Computed values

crystal & symmetry & system & theory & result \\
\hline
orthorhombic Hf$_{3}$Ti & Pmm2 & - & r2SCAN & ΔH$_{f}$ 0.0 eV atom⁻¹ \\
NaSr3SbO6 & R-3c & 121Sb Mössbauer spectrum & r2SCAN & Sb Mössbauer shift δ (w.r.t. InSb) 7.71 mm/s; Sb quadrupole coupling constant 0.08 mm/s; antimony electric field gradient (V$_{zz}$) -0.174 ×10²¹ V/m²; quadrupole asymmetry parameter for antimony 0.00 \\
SrLaRh2O6 & Pmn21 & - & r2SCAN & mean atomic volume 12 Å³/atom \\
Cs2Hg3I8·H2O & Cm & - & r2SCAN+rVV10 & m* of holes at 9° from the a-axis 1.3 m₀; b-axis hole mass m$_{h}$,b 1.8 m₀; effective hole mass along a direction tilted 9° from the normal to the a–b plane 3.4 m₀ \\
Mn3Pd3Au2 & Cmmm & - & r2SCAN & G-modulus 58.1 GPa; Young's modulus of elasticity 154 GPa; Poisson coefficient 0.32; density ρ 11.8 g/cm³; K 143 GPa; universal elastic anisotropy (A$_{U}$) 0.68 \\
orthorhombic AgAuO$_{2}$ & Pmna & - & r2SCAN shifted to the HSE06 gap & theoretical E$_{onset}$ − E$_{g}$ 0.69 eV; direct-transition absorption onset at α = 10 × 10⁴ cm⁻¹ 2.39 eV; absorption coefficient at 589 nm from direct transitions 0.032 per μm; maximum theoretical PV efficiency for a 0.5-micrometer-thick absorber (direct absorption only) 12.0 % \\
orthorhombic KF$_{3}$ & P2$_{1}$2$_{1}$2$_{1}$ & - & r2SCAN & mean atomic volume 16 Å³/atom \\
NbNi4Ir & F-43m & - & r2SCAN & ΔH$_{f}$ -0.3 eV atom⁻¹ \\
monoclinic CeThPu$_{2}$N$_{4}$ & P2/m & - & r2SCAN & theoretical E$_{g}$^SOC 0.00 eV \\
triclinic Tl$_{4}$GeSiS$_{6}$ & P1 & - & r2SCAN+SOC & spin splitting of the valence band 4 meV; energy separation of the spin-split conduction bands 41 meV \\
tetragonal SrCoZnP & P4/nmm & - & r2SCAN+rVV10 & slope of ln(magnetic moment) vs. ln(volume) 2.25; K 59.4 GPa \\
HfZrO4 & P-4m2 & - & r2SCAN & mean Bader atomic volume of hafnium 9.8 Å3; mean Bader atomic volume of zirconium 9.8 Å3; mean Bader atomic volume of oxygen 11.9 Å3 \\